Calculated properties

* PdTiS2 [R3m]: r2SCAN+rVV10 volumetric mass density 5.34 g cm⁻³, energy relative to competing phases 60 meV per atom, E$_{coh}$ 4.99 eV/atom, density of states at the Fermi level 0.15 per eV per atom
* orthorhombic TiW$_3$Si$_2$ [F222]: r2SCAN E$_{form}$ -0.3 eV/atom